{"compound": "β-PbF2(111)", "system": "top Pb atom (originally bonded to 7 F) carrying 1 C2H5 (the surface has 1 F fewer), 1.35 nm² cell", "method": "r2SCAN+rVV10", "Bader charge of the Pb atom [e]": 1.21, "summed ligand Bader charge [e]": -0.36, "outward relaxation of the Pb atom [Å]": -0.48, "shortest lead–surface bond length [Å]": 2.40, "Nb(Pb–surface), remaining": 4}
{"compound": "Mg3CdTe4", "space_group": "P-43m", "system": "substitutional Pb impurity at the Cd site, ordered alloy", "method": "r2SCAN+rVV10", "Q_Bader(Pb), q = +2 [e]": 0.70, "Q_Bader(Pb), q = +1 [e]": 0.71, "Q_Bader(Pb), q = 0 [e]": 0.73}
{"compound": "GaAl7N8", "space_group": "Cm", "system": "substitutional Pb impurity at the Ga site, ordered alloy", "method": "r²SCAN", "Q_Bader(Pb), q = +1 [e]": 1.59, "Q_Bader(Pb), q = 0 [e]": 1.22, "Q_Bader(Pb), q = -1 [e]": 0.93}